formula & symmetry & system & functional & result \\
\hline
TlFeF$_6$ & R$\bar{3}$ & transition: Néel & r²SCAN+U fit to orders & T_N^MF (total-energy mapping) 18 K; Curie-Weiss temperature from energy mapping -45 K; magnon band width W$_{mag}$ (fit to spin configurations) 3 meV; magnon speed from a fit to the energies of magnetic configurations 2.0 km s⁻¹ \\
ThRu & Cmcm & - & derived from the RPA on the volume (on r²SCAN's orbitals) & RPA partial density of Th 8.56 g cm⁻³ \\